DFT results

With r2SCAN, against HSE06's band edges, we obtain for Zr on V's site in MgV2O6 (space group C2/m) a defect donor level below the conduction band edge of 2.53 eV, an energy of the defect's acceptor level (E_VBM = 0) of 1.69 eV, a depth of the defect's deepest level from the nearer band edge of 1.69 eV, a photon energy ħω_max at the maximum of the defect emission band of 1.95 eV and a classical barrier for nonradiative carrier capture of 1.23 eV.